{"compound": "Ge dangling bond (backed by three Ge) with added OH near the GeO2/Ge(001) interface", "system": "located in Ge, interface 2 at a distance of 1.5 Å", "method": "HISS", "remark": "one site in one model; the site was built around H, so may be tight; a lower structure may be missing; not checked against measurements", "ΔE_pass vs. O2 and H2 molecules, Fermi level at the Ge midgap (exothermic < 0) [eV]": -3.30, "passivation energy with H2O, releasing 1/2 H2 (negative if exothermic, Fermi level at Ge midgap) [eV]": -0.54}